Computed values

KNaPb2As2 (space group P3m1) by r2SCAN+rVV10 → occupied As 4s band centre relative to the VBM -10.38 eV, As 4p orbital occupancy per atom 3.8, occupied As 4p band centre relative to the VBM -2.27 eV
Ba2GeBr6 (space group P21/c) by r2SCAN+rVV10 → occupied Br 4p band centre relative to the VBM -2.21 eV
RbGeVTe3 (space group P21/m) by r2SCAN+rVV10 → occupied V 3d band centre relative to the VBM -1.62 eV, Te 5s orbital occupancy per atom 1.8, occupied Te 5s band centre relative to the VBM -11.18 eV, Te 5p orbital occupancy per atom 4.5, occupied Te 5p band centre relative to the VBM -2.69 eV
CsMgAsS3 (space group P21/m) by r2SCAN+rVV10 → occupied S 3p band centre relative to the VBM -1.86 eV
CsRbHfCl6 (space group P-31c) by r2SCAN+rVV10 → occupied Cl 3p band centre relative to the VBM -1.18 eV
CdAlBiTe (space group R3m) by r2SCAN+rVV10 → occupied Bi 6p band centre relative to the VBM -2.10 eV, Te 5s orbital occupancy per atom 1.8, occupied Te 5s band centre relative to the VBM -11.46 eV, Te 5p orbital occupancy per atom 4.9, occupied Te 5p band centre relative to the VBM -2.74 eV
Ag2Ga2TeSe3 (space group C2) by r2SCAN+rVV10 → occupied Te 5s band centre relative to the VBM -11.19 eV, Te 5p orbital occupancy per atom 4.4, occupied Te 5p band centre relative to the VBM -2.54 eV, Se 4p orbital occupancy per atom 4.6, occupied Se 4p band centre relative to the VBM -3.10 eV
Sr4GeTe5 (space group I4) by r2SCAN+rVV10 → occupied Te 5p band centre relative to the VBM -1.39 eV
RbK3Np2Se6 (space group C2/m) by r2SCAN+rVV10 → occupied Np 5f band centre relative to the VBM -0.88 eV, Se 4p orbital occupancy per atom 4.7, occupied Se 4p band centre relative to the VBM -1.54 eV
monoclinic K2TeBr6 (space group P21/c) by r2SCAN+rVV10 → occupied Br 4p band centre relative to the VBM -1.64 eV
Cd2NpI8 (space group C2/m) by r2SCAN+rVV10 → occupied I 5p band centre relative to the VBM -1.70 eV
NaAgPuBr5 (space group C2/c) by r2SCAN+U → occupied Br 4p band centre relative to the VBM -2.15 eV
Y2ScInS6 (space group R3) by r²SCAN → occupied S 3p band centre relative to the VBM -1.70 eV
C2H3KS3 (space group P21/c) by r2SCAN+rVV10 → occupied S 3p band centre relative to the VBM -2.25 eV
ScGa2AlS6 (space group C2/c) by r²SCAN → occupied S 3p band centre relative to the VBM -2.71 eV
Na2CeCdSe4 (space group P2/m) by r2SCAN+rVV10 → occupied Se 4p band centre relative to the VBM -1.61 eV
BaSi2As2 (space group P42mc) by r2SCAN+rVV10 → occupied As 4p band centre relative to the VBM -2.78 eV
SrAu2SiTe4 (space group I222) by r2SCAN+rVV10 → occupied Te 5p band centre relative to the VBM -3.21 eV
Al2BiP (space group I-42d) by r2SCAN+rVV10 → occupied P 3p band centre relative to the VBM -3.42 eV
CsCeSnSe3 (space group P21/m) by r2SCAN+rVV10 → occupied Sn 5s band centre relative to the VBM -6.90 eV, Sn 5p orbital occupancy per atom 2.0, Se 4p orbital occupancy per atom 4.7, occupied Se 4p band centre relative to the VBM -2.87 eV
Cu2AuPS4 (space group I-42m) by r²SCAN → occupied S 3p band centre relative to the VBM -4.51 eV
Rb2NaAlSb2 (space group Ibam) by r2SCAN+rVV10 → occupied Sb 5p band centre relative to the VBM -1.34 eV
CsCeSe2 (space group P63/mmc) by r2SCAN+rVV10 → occupied Se 4p band centre relative to the VBM -2.57 eV
BaSrGeSe4 (space group P21/m) by r2SCAN+rVV10 → occupied Se 4p band centre relative to the VBM -1.90 eV